Calculated properties

crystal  symmetry  case  functional  remark  electron affinity [eV]
HgCdSe<sub>2</sub>(11-20)  P3m1  thickness t = 6.5 Å  DFT-PBE  -  4.05
PtAsBr  P3m1  isolated sheet, 3-layer stack  PBE+D3(BJ)  doubtful  4.05
GeSSe  P3m1  isolated sheet, 1-layer slab  RPBE+D3  doubtful  5.40
lonsdaleite-type tin(10-10)  -  d<sub>slab</sub> = 4.0 Å, hydrogen termination  DFT-PBEsol  -  3.66
CuInSeS  Cc  (010) surface, 4.0 Å film  DFT-r2SCAN  -  3.82
scheelite-type strontium molybdate(001)  I4<sub>1</sub>/a  thickness t = 9.1 Å  DFT (LDA)  -  3.68
GeSiO<sub>4</sub>(110)  C222<sub>1</sub>  thickness t = 15.2 Å  PW91  -  4.17
InBNP(11-20)  R3m  thickness t = 8.5 Å  DFT-PBEsol  -  4.55
LaY4N5  R-3m  (11-20) surface, 3.5 Å film  r2SCAN+rVV10  -  1.70
MoO<sub>2</sub> (molybdenum dioxide)  Fd-3m  (001) surface plane, thickness t = 8.1 Å  LDA+U  -  4.34
Ga<sub>3</sub>As<sub>2</sub>Sb(010)  Imm2  thickness t = 18.5 Å  PW91  -  4.09
PbSnSeTe  R3m  (11-20) surface, 4.4 Å film  DFT-PBEsol  -  3.61